Pt2GeSn (space group Pmmn), (100) surface, 4.0 Å film by DFT-r2SCAN → surface formation energy 0.8 J/m^2
Cd5S3Se2 (space group Cm), (010) surface, 4.2 Å film by DFT-PBEsol → surface formation energy 0.3 J/m^2
W2Co (space group I4/mcm), (101) surface, 3.7 Å film by AM05 (remark: doubtful: it includes the strain energy of another functional's geometry) → surface formation energy 3.8 J/m^2
Ti(11-20) (space group R-3m), thickness t = 7.2 Å by DFT-PBEsol → surface formation energy 2.1 J/m^2; vs measured: Ti (P63/mmc): mean surface energy 1.7 J/m²
N5Zr6(110) (space group C2/m), thickness t = 13.9 Å by HISS (remark: doubtful: it includes the strain energy of another functional's geometry) → surface formation energy 2.4 J/m^2
Br4K2Sn(110) (space group C2/m), thickness t = 8.1 Å by r2SCAN+D3(BJ)-ATM → surface formation energy 0.2 J/m^2
C14 Laves phase ScTc2(10-10) (space group P63/mmc), thickness t = 9.0 Å by WC (remark: doubtful: it includes the strain energy of another functional's geometry) → surface formation energy 2.3 J/m^2
C3Hf4N(110) (space group P4/mmm), thickness t = 4.6 Å by DFT-HSE06 (remark: doubtful: it includes the strain energy of another functional's geometry) → surface formation energy 1.9 J/m^2
Ga2SnTe(110) (space group I-42d), thickness t = 6.5 Å by DFT-r2SCAN → surface formation energy 0.5 J/m^2
BaBi3(311) (space group Pm-3m), thickness t = 4.6 Å by PET-OMAD-S (machine-learned potential) → surface formation energy 0.4 J/m^2
Co4PdAl5 (space group P4/mmm), (101) surface, 8.3 Å film by BEEF-vdW (remark: doubtful: it includes the strain energy of another functional's geometry) → surface formation energy 2.5 J/m^2
NiPTa(100) (space group Pnma), thickness t = 9.1 Å by HISS (remark: doubtful: it includes the strain energy of another functional's geometry) → surface formation energy 2.9 J/m^2
Ag8Ge(100) (space group I4/mmm), thickness t = 8.6 Å by DFT-r2SCAN → surface formation energy 1.0 J/m^2
Ir3MgV2(101) (space group P4/mmm), thickness t = 8.2 Å by DFT-HSE06 (remark: doubtful: it includes the strain energy of another functional's geometry) → surface formation energy 2.4 J/m^2
CuGe2LaNi(100) (space group P4/nmm), thickness t = 8.4 Å by DFT-r2SCAN → surface formation energy 1.3 J/m^2
PdPt(11-20) (space group P-6m2), thickness t = 4.1 Å by EAM (force field) → surface formation energy 2.3 J/m^2